First-principles data

Calculations on a single W-for-Al substitution 2.1 Å under the mixed Al–Ru termination of RuAl(110) with rev-vdW-DF2 yield a W height above the topmost atoms of the clean surface of -2.04 Å, an off-centre displacement of the tungsten atom of 0.08 Å, a distance between W and the closest Ru atom of 2.56 Å, a distance between W and the closest Al atom of 2.99 Å, a net Bader charge of W of 0.82 e and a maximum host-atom displacement of 0.07 Å.
Calculations on a single Pd adatom on Si(111), with one H on each top Si atom with transition-state theory on HSE06//r²SCAN+rVV10 with r²SCAN+rVV10's prefactor (remark: the same calculation in r2SCAN+rVV10 missed its lab check on barriers; it lies within the top layers, so is no ordinary adatom) yield a hopping rate per path in the easiest direction at 25 °C of 8.2e+06 s⁻¹, a hopping rate per path in the easiest direction at 100 °C of 1.1e+08 s⁻¹, a hopping rate per path in the easiest direction at 250 °C of 2.3e+09 s⁻¹ and a hopping rate per path in the easiest direction at 400 °C of 1.2e+10 s⁻¹.
Calculations on a zinc vacancy complexed with substitutional tungsten on the indium site in monoclinic InGaZnO<sub>4</sub> (P2/m, #10) (Ga and Zn ordered in rows, charge +2, spin 1/2, on the In site with 6 O at a mean 2.19 Å, about C1 symmetry, nucleus: Ga with 4 O at 1.85 to 1.88 Å, 2.54 Å from the atom with the most spin) with r²SCAN on HSE06 geometries (remark: not fully relaxed; the isotropic part lacks core polarization; in a test radical the isotropic part was over 25% off the all-electron value) yield a ⁶⁹Ga isotropic hyperfine coupling of -51.9 MHz and a ⁶⁹Ga anisotropic hyperfine parameter b (A∥ = a + 2b) of 0.65 MHz.
With LAK on r²SCAN geometries, we obtain for an In atom (neighbours O at 2.08, 2.10, 2.10, 2.14 and 2.33 Å; nearest metal Zn at 3.13 Å; 2.52 Å from the defect) at an O vacancy (charge +1; the missing O was bonded to 4 In; nearest metals In at 1.7 Å, In at 2.4 Å, In at 2.5 Å, In at 2.8 Å and Zn at 3.6 Å) in amorphous oxide of In and Zn in the atomic ratio 2:1 (remark: a learned potential made the glass; it may ionize in a larger cell; this form is never the stable one in HSE06) a s-like net spin within the atom's PAW radius of 0.001 electrons, an atomic p spin population (PAW sphere) of 0.000 electrons and a d-projected spin population within the atomic PAW sphere of 0.001 electrons.
With rev-vdW-DF2, we obtain for CO<sub>2</sub>(ads) → CO(ads) + O(ads) on Mo(110) at a C precoverage of 5.3 nm⁻² (1.12 nm² surface supercell) (remark: the layer has a lower arrangement that the search missed; the surface itself rearranges) a length of the breaking C-O bond in the transition state of 1.85 Å, a modulus of the imaginary harmonic frequency of the transition structure on a rigid slab of 380 cm^-1, a net Bader charge of the adsorbate at the transition state of -1.49 e and a zero-point vibrational energy correction to the forward reaction barrier of -0.05 eV.
With optB88-vdW//rev-vdW-DF2, we obtain for CFO* → CF* + O* on Ru(0001) (remark: not checked against measurements) a reaction energy E<sub>rxn</sub>, non-interacting separate adsorbates of -0.92 eV.
Calculations on Mg/Zr co-substituted wurtzite GaN with cation-site fractions of 12.5% Mg and 12.5% Zr (zero external stress, single Ga<sub>36</sub>Mg<sub>6</sub>Zr<sub>6</sub>N<sub>48</sub> SQS cell, concerted ferroelectric switching via layered hexagonal geometry) with r²SCAN (remark: the same calculation in r2SCAN+rVV10 missed its lab check; real films switch at far lower fields) yield an intrinsic coercive field from max. dE/dP along the path, forward switching of 25.0 MV/cm and an intrinsic coercive field for backward switching, from the steepest slope of the energy path of 26.0 MV/cm.
With r²SCAN on r²SCAN+rVV10 geometries, we obtain for intact adsorbed acetylacetone (enol) on bare (111)-oriented iridium surface (areal coverage of 0.98 per square nanometer) a WF after adsorption of 4.60 eV.
Calculations on BMe3 adsorbed on α-cristobalite SiO2(101) with 4.9 single silanols per nm² (molecular adsorption, coverage 0.61 nm⁻²) with rev-vdW-DF2//r²SCAN+rVV10 (remark: the same calculation in r2SCAN+rVV10 missed its lab check) yield an electronic adsorption energy ΔE<sub>ads</sub>, exothermic negative of -0.34 eV.
With B3LYP-D4/C-PCM with no outer waters, we obtain for [NbO(C<sub>2</sub>H<sub>4</sub>NO<sub>2</sub>)(OH)<sub>3</sub>]− in water (distorted octahedral, singlet, ligand bound by 1 amine N and 1 carboxyl O; ligand, in any protonation state: glycinate) a Nb–O_carboxyl bond distance of 2.258 Å, a Nb–N(amine) distance of 2.343 Å, a Nb–O bond length for the oxo ligand of 1.749 Å, a shortest niobium–hydroxide bond length of 1.965 Å and a largest Nb–O(hydroxido) bond distance of 2.015 Å.
With rev-vdW-DF2, we obtain for splitting of chemisorbed SiHCl<sub>3</sub> into adsorbed SiCl<sub>3</sub> and a hydrogen adatom on Si-terminated WSi<sub>2</sub>(112) with the tetragonal structure a length of the breaking Si-H bond in the transition state of 1.60 Å, a modulus of the imaginary harmonic frequency of the transition structure on a rigid slab of 100 cm^-1, a net Bader charge of the adsorbate at the transition state of -0.36 e and a zero-point vibrational energy correction to the forward reaction barrier of -0.07 eV.
With PBE0-D3(BJ) on r²SCAN+rVV10 geometries, we obtain for the reaction Ca-O + H2O → Ca-OH + H-O of one molecule with one Ca-O bond in amorphous CaMgSi2O6 (at one 2.24 Å bond picked for a low transition state, with the attacked Ca bonded to 5 O, and the leaving O to 1 Si, 1 Mg and 1 Ca at angles of 99° and 107° to the bond) (remark: not checked against measurements; a learned potential made the glass; other bonds change too; the search is unsure in glasses with a metal) a relative energy ΔE of the reactant complex (free gas + empty glass = 0) of -0.77 eV.
With B2GP-PLYP-D3(BJ)//ωB97X-D3(BJ), we obtain for the gas-phase EI fragmentation pathway Co(CO)<sub>2</sub>(NO)(OH<sub>2</sub>) + e⁻ → [Co(CO)(NO)(OH<sub>2</sub>)]⁺ + CO + 2e⁻ (remark: not checked against measurements; an electronic state is unsure) a 0 K thermochemical threshold energy of 8.61 eV.
Calculations on the reaction N-GaMe2* + NH3 → N-GaMe(NH2)* + CH4 (co-reactant's ligand exchange; following N-H* + GaMe3 → N-GaMe2* + CH4; the grafted Ga is bonded to one N and one NH2 of the surface) on β-Si<sub>3</sub>N<sub>4</sub>(0001) terminated with 6.0 NH<sub>2</sub> and 6.0 NH groups per nm² (surface cell area 1.50 nm²) with RPBE//r²SCAN+rVV10 (remark: r2SCAN+rVV10 missed its lab check on barriers) yield a transition-state energy relative to the adsorbed state of 1.50 eV, an apparent barrier referenced to separated reactants of 1.39 eV and a backward barrier from an intermediate of 1.96 eV.
With ωB97M-V//r²SCAN+rVV10, we obtain for the reaction N-H* + SiMe3(NMe2) → N-SiMe3* + HNMe2 (first ligand exchange) on NH<sub>2</sub>/H-terminated GaN(10-10), with one NH<sub>2</sub> per surface Ga and one H per surface N (surface cell area 0.99 nm²) (remark: not checked against measurements) an adsorption energy prior to reaction, negative for binding of -0.65 eV, an energy change on going from the separated reactants to the separated products of -0.31 eV, an energy of the adsorbed products relative to the separated reactants, before desorption of -0.74 eV and an energy needed to release the adsorbed product into the gas phase of 0.43 eV.
Calculations on the initial uptake of MoCl5 after the inhibitor pivalic acid (100 Pa; a full layer wherever it stays) on bare TiN(100) versus amorphous SiO2 with 4.1 OH per nm² (precursor at 10 Pa) with transition-state theory on r²SCAN+rVV10 (no better than guessing on published processes) (remark: this method missed its lab check on sticking probabilities; first steps on ideal surfaces, not a film's selectivity; one patch of a glass that a learned potential made; the limits are for a further step that takes 1 s or no time; the slab has a lower form; this approach missed its lab check on selectivity; uptake on TiN(100) may be too low) yield a lower-bound estimate of the decadic logarithm of the uptake-rate ratio of TiN(100) to SiO<sub>2</sub> at 250 °C of -19.5 and an upper limit of log10 of the uptake rate on TiN(100) over that on SiO<sub>2</sub> at 250 °C of 14.2.
With HSE06-D3(BJ)//r²SCAN+rVV10, we obtain for the etch step (*Si)SiF3 + HF(g) + H2O(g) → *SiH + H2O(g) + SiF4(g) (HF breaking the last Si-Si back bond, with H2O as the proton's relay; once the site has reacted with 2 HF) on (2×1) Si<sub>0.5</sub>Ge<sub>0.5</sub>(100) with one hydrogen atom chemisorbed on each atom of the surface dimers (at the Si initially coordinated to three F (1.58, 1.59, 1.59 Å) and one Si (2.33 Å), cleavage of its 2.33 Å bond, 1.22 nm² surface cell) (remark: not checked against measurements; one random arrangement of the alloy) an E<sub>coads</sub> (both molecules before reaction, negative when bound) of -0.70 eV.
Calculations on an isolated Kr⁰–Rb⁰ atom pair (lowest state identified, atoms colliding head-on, vs. initial relative kinetic energy) with scalar-relativistic LDA (remark: not checked against measurements) yield a r<sub>min</sub>(E = 1000 eV) of 0.626 Å and a r<sub>min</sub>(E = 3000 eV) of 0.4421 Å.
With r²SCAN, we obtain for P42/nmc tetragonal Hf<sub>0.5</sub>Zr<sub>0.5</sub>O<sub>2</sub>:(La,F), La on 12.5% of cation sites, F on 6.25% of anion sites (cell and ions relaxed to zero stress, single Hf<sub>14</sub>Zr<sub>14</sub>La<sub>4</sub>O<sub>60</sub>F<sub>4</sub> SQS cell) (remark: not checked against measurements; the tetragonal cell is distorted, and is tetragonal only on average) a minimum pseudocubic lattice parameter of 5.195 Å, an intermediate pseudo-cubic cell parameter of 5.202 Å and a long-axis lattice parameter of the pseudocubic cell of 5.257 Å.
With PBE0-D3(BJ)/SMD//B3LYP-D4 with 12 explicit outer waters, we obtain for the ligand-exchange equilibrium [GeF(OH)<sub>4</sub>]⁻ + HF ⇌ [GeF<sub>2</sub>(OH)<sub>3</sub>]⁻ + H<sub>2</sub>O in water (remark: not checked against measurements, and ωB97M-V/SMD's mean absolute error on binding constants is 1.8 log units) a log K value for the reaction at 25 °C of 4.7.
With r²SCAN ΔSCF, we obtain for an O atom (neighbours Ga at 1.87 Å (which has 4 O), Zn at 1.91 Å (5 O), In at 2.13 Å (4 O), Zn at 2.16 Å (3 O); 2.5 Å from the defect) at interstitial H (charge -1; as H on metal; nearest metals Zn at 1.7 Å, Zn at 1.9 Å, In at 2.2 Å, Zn at 2.7 Å and Ga at 3.5 Å) in a-In–Ga–Zn–O with cation ratio In:Ga:Zn = 1:1:2 (remark: not checked against measurements; a learned potential made the glass; usually not the lowest form at this charge; without the cell's charged background, about 0.2 eV higher per unit of positive charge) a XPS chemical shift ΔE<sub>b</sub> of the O 1s level relative to its mean in the defect-free film of 0.20 eV.
With r²SCAN, we obtain for an O atom (bonded to 2 In, 1 Ga and 1 Zn; 2.90 Å from the defect) (the lower in coupling of 2 such) at an O vacancy holding one H (charge +1; as H on metal; the missing O was bonded to 2 In and 2 Zn; nearest metals Zn at 1.8 Å, Zn at 1.9 Å, In at 2.2 Å, In at 2.6 Å and Ga at 3.4 Å) in a-In–Ga–Zn–O with cation ratio In:Ga:Zn = 2:1:2 (remark: such values missed their lab check; a learned potential made the glass; the sign means little, as η is near 1) a C_Q(¹⁷O) of -3.05 MHz and a η (EFG) of 0.91.
Calculations on substitutional bismuth on the zinc site in B4 ZnO (most stable geometry for each charge state) with HSEsol (remark: not checked against measurements) yield a trace of the relaxation volume tensor for q = +3, E<sub>F</sub> at the VBM of 22.2 Å^3, an Ω<sub>rel</sub> for q = +3 with E<sub>F</sub> at the conduction-band minimum of 29.2 Å^3, a dE_f/dε_∥ ((001) biaxial strain, tension positive, charge state +3, E<sub>F</sub> = E<sub>VBM</sub>) of -316 meV/% and a rate of change of formation energy with axial tensile strain, stress applied along [100] only, charge +3, electron chemical potential at the valence band maximum of -87 meV/%.
Calculations on the gas-phase dissociative electron attachment e⁻ + Si(CH2tBu)(OMe)3 → Si(OMe)3⁻ + CH2tBu with r²SCAN-D4//ωB97X-D3(BJ) (remark: not checked against measurements) yield a 0 K thermochemical threshold energy of 2.43 eV.